Calculated properties

Task: estimate the DFT-LDA result for Rb2YScSe4 (P2/m, monoclinic) (remark: doubtful).
Answer: conduction-band effective mass 0.63 mₑ

Task: estimate the r²SCAN result for RbMg4As3 (P4/mmm, tetragonal).
Answer: conduction-band effective mass 0.38 mₑ

Task: estimate the HLE17 result for CaGe2Te3 (Immm, orthorhombic) (remark: doubtful).
Answer: conduction-band effective mass 0.14 mₑ

Q: What does r²SCAN give for Cs4Zn2SnSi (Amm2)?
A: The conduction-band effective mass is 0.47 mₑ.

Task: estimate the MS0 result for SrTaNO2 (P4mm, tetragonal).
Answer: conduction-band effective mass 0.52 mₑ

Task: estimate the r²SCAN result for B4As3P (P-43m, cubic).
Answer: conduction-band effective mass 0.30 mₑ

Q: What does r²SCAN give for CuAlW2O8 (C2/c, monoclinic)?
A: The conduction-band effective mass is 1.57 mₑ.

Task: estimate the HISS result for LaAlSeS (Pm, monoclinic).
Answer: conduction-band effective mass 0.51 mₑ

Task: estimate the r²SCAN result for RbNa2AgSO (Pmn21, orthorhombic).
Answer: conduction-band effective mass 0.63 mₑ

Q: What does r2SCAN+SOC give for MgCdZn4Se2Te4 (C222, orthorhombic)?
A: The conduction-band effective mass is 0.13 mₑ.

Q: What does MGGAC give for SnZnS2 (R3m) (remark: doubtful)?
A: The conduction-band effective mass is 0.75 mₑ.

Task: estimate the GGA-PBEsol result for NaN3 (I4/mcm, tetragonal).
Answer: conduction-band effective mass 0.98 mₑ